First-principles data

compound  space group  system  functional  remark  formation energy [eV]
HfTi3O8  Cm  neutral O vacancy (site 5 of 8), 36-atom cell, from the pure elements  r2SCAN+rVV10  doubtful: it includes the strain energy of another functional's geometry  6.44
Mg2HgZnTe4  Pm  neutral Mg interstitial, 32-atom cell, from the pure elements  PET-MAD-S 1.6 (machine-learned potential)  -  -0.35
B$_2$InO$_6$Sr  R$\bar{3}$, #148  neutral oxygen self-interstitial (O$_\text{i}$), 40-atom simulation cell, with respect to the elemental phases  HSE  doubtful: it includes the strain energy of another functional's geometry  1.23
Ba$_2$Bi$_5$Ge  I4mm, #107  neutral missing bismuth atom (v$_\text{Bi}$) (12-fold site), 32-atom simulation cell, with respect to the elemental phases  r²SCAN  -  0.05
Ir2RhPt  P4/mmm  neutral Pt-on-Ir antisite, 32-atom cell, from the pure elements  HSE  doubtful: it includes the strain energy of another functional's geometry  -0.23
CaLaAsSe  R3m  neutral Ca vacancy, 28-atom cell, from the pure elements  HSE  doubtful: it includes the strain energy of another functional's geometry  5.71
C$_3$Hf$_2$Zr$_2$  P$\bar{1}$, #2  neutral missing carbon atom (v$_\text{C}$) (next to 4 Hf and 2 Zr), 28-atom simulation cell, with respect to the elemental phases  r2SCAN+rVV10  -  2.24
C$_3$Ge$_2$N$_3$Zr$_8$  P$\bar{3}$m1, #164  neutral antisite carbon on the nitrogen sublattice (C$_\text{N}$) (site 2 of 2), 48-atom simulation cell, with respect to the elemental phases  HSE  doubtful: it includes the strain energy of another functional's geometry  1.03
HfN$_4$TiZr$_2$  C2/m, #12  neutral missing hafnium atom (v$_\text{Hf}$), 32-atom simulation cell, with respect to the elemental phases  HSE  doubtful: it includes the strain energy of another functional's geometry  2.49
AuNPtSr$_2$  P4/mmm, #123  neutral missing nitrogen atom (v$_\text{N}$), 30-atom simulation cell, with respect to the elemental phases  GGA-PBEsol  -  2.01
Ga$_3$La  P6$_3$/mmc, #194  neutral missing lanthanum atom (v$_\text{La}$), Ga-rich limit, 24-atom supercell  PET-MAD-S 1.6 (machine-learned potential)  -  1.40
La$_2$Rh$_3$Zn  R$\bar{3}$m, #166  neutral antisite lanthanum on the rhodium sublattice (La$_\text{Rh}$), 24-atom simulation cell, with respect to the elemental phases  PET-MAD-S 1.6 (machine-learned potential)  -  2.61
NbO$_4$Y  P2/c, #13  neutral oxygen self-interstitial (O$_\text{i}$), 24-atom simulation cell, with respect to the elemental phases  WC  doubtful: it includes the strain energy of another functional's geometry  1.11
CuMnSeTe  Cm, #8  neutral selenium self-interstitial (Se$_\text{i}$), 32-atom simulation cell, with respect to the elemental phases  HSE  doubtful: it includes the strain energy of another functional's geometry  1.17
GeNiSn$_2$Sr  I4mm, #107  neutral missing strontium atom (v$_\text{Sr}$), 25-atom simulation cell, with respect to the elemental phases  GGA-PBEsol  -  2.98
Cs$_2$PdSeTe  Imm2, #44  neutral antisite palladium on the tellurium sublattice (Pd$_\text{Te}$), 35-atom simulation cell, with respect to the elemental phases  PET-OMAD-S (machine-learned potential)  -  2.61